{"compound": "AsScSeTe2", "space_group": "R-3m", "method": "rVV10", "G_VRH [GPa]": 19.65, "isotropic Young's modulus in the Voigt–Reuss–Hill (VRH) scheme [GPa]": 49.56, "C11 [GPa]": 79.45, "C12 [GPa]": 22.42, "C13 [GPa]": 19.75}
{"compound": "lanthanum copper fluoride (LaCu5F8)", "space_group": "#119", "method": "PET-MAD-S 1.6 (machine-learned potential)", "lowest q = 0 optical phonon frequency ν_opt (minus sign if imaginary) [cm^-1]": -46.80}
{"compound": "yttrium indium aluminum nitride (YIn2AlN4)", "space_group": "#25", "method": "HISS", "electron effective mass m* [m_e]": 0.25}
{"compound": "Al2B4N3P3", "space_group": "#21", "system": "+1.5% strain applied along the [100] axis", "method": "PBEsol", "remark": "without LO-TO splitting", "ω_max(Γ) [cm^-1]": 894}
{"compound": "Ag-Co-Sn compound AgCo4Sn", "space_group": "#216", "method": "optB86b-vdW", "net magnetization [μB/atom]": 0.97}
{"compound": "Ti7MnGe4", "space_group": "C2/m", "method": "r2SCAN", "E_f [eV per atom]": -0.60}
{"compound": "indium tin selenide (In2SnSe5)", "space_group": "#1", "method": "PBEsol", "transverse sound velocity v_t of the polycrystalline aggregate [km s⁻¹]": 1.432, "θ_D from the mean sound velocity [K]": 148.9}
{"compound": "Au-Cd compound Au3Cd", "space_group": "#221", "method": "HSE06", "electronic DOS in a window of about ±0.2 eV centered on the Fermi energy [states/eV per atom]": 0.294}
{"compound": "Ti-V-Mn compound Ti2V3Mn", "space_group": "#166", "method": "AM05", "electronic DOS in a window of about ±0.2 eV centered on the Fermi energy [states/eV per atom]": 1.260}
{"compound": "Ca-Hg-Ni compound CaHgNi4", "space_group": "#216", "method": "r2SCAN", "remark": "doubtful: the cells may be in different spin or electronic states, so their differences needn't come from the stated change", "E_f [eV per atom]": -0.07}
{"compound": "Al5As2Sb3", "space_group": "#160", "method": "MACE-MPA-0 (machine-learned potential)", "C44 [GPa]": 23.82, "Poisson's ratio (Hill)": 0.301, "Vickers hardness predicted by an empirical model [GPa]": 4.039, "polycrystalline longitudinal sound velocity [km s⁻¹]": 4.851, "transverse sound velocity v_t of the polycrystalline aggregate [km s⁻¹]": 2.590, "θ_D from the mean sound velocity [K]": 286.9}
{"compound": "barium zirconium titanium oxide (Ba2ZrTiO6)", "space_group": "#225", "method": "r2SCAN+D3(BJ)-ATM", "computed min. direct gap [eV]": 2.828}